{"compound": "ordered GeS0.2Te0.8", "space_group": "Cm, No. 8", "method": "r2SCAN", "remark": "doubtful", "average electron effective mass [m_0]": 0.09}